Computed values

r2SCAN+rVV10 on rescaled PBEsol geometries gives the solute Ru on the (111) surface of Cu [Fm-3m] (unreconstructed, with the B step (close-packed, with a triangular microfacet), on the vicinal (332) surface with terraces 11.7 Å wide, one Ru per 7.6 Å of step, with Ru in place of a top-layer Cu atom in the terrace's middle) (remark: relaxed with another moment than this method's) a Ru magnetic moment of 0.7 μ_B.